First-principles data

Q: What does DFT-HSE06 give for Ni2SiO4 spinel?
A: The bulk modulus is 223 GPa.
Measurements on it find a bulk modulus of 227 GPa (spinel, isothermal, K' fixed at 4).

Task: estimate the DFT-PBEsol result for BeAlSiO4(OH) (P2_1/c).
Answer: bulk modulus 147 GPa
In the lab, it shows a bulk modulus of 159 GPa (euclase, single crystal, isothermal, pressure derivative assumed 4, static compression).